First-principles data

1. the aqueous cleavage of the Si-O bond of Si(CH3)3-OH (a cluster model of a low-k organosilicate) by HF, 3 further explicit waters, etchant at 1 mol/L, direct path with no adduct: PBE0-D3(BJ)/SMD//B3LYP-D4 (remark: this method missed its lab check) relative Gibbs energy of the pre-reactive complex (25 °C, separated reactants as zero) 19.3 kJ mol⁻¹, Gibbs energy at 25 °C of the activated complex (forming Si···F, breaking Si···O) minus that of the isolated reactants 100.5 kJ mol⁻¹, Gibbs free energy of the product complex relative to the separated reactants at 25 °C 3.3 kJ mol⁻¹
2. Ru(0001) (clean surface), C atom (in C2H6N; bonded to 3 H and N; C-N 1.44 Å) of the adsorbed product of the step Ta(NMe2)5 → Ta(NMe2)4* + NMe2*, coverage 0.99 per nm²: PBEsol ΔSCF on r2SCAN+rVV10 geometries (remark: not checked against measurements; the product may have lower forms) C 1s core-electron binding energy shift ΔCEBE relative to C with 3 H and N as bonded neighbours in Ta(NMe2)5 vapour, after adding the work function of the surface without the adsorbate -0.03 eV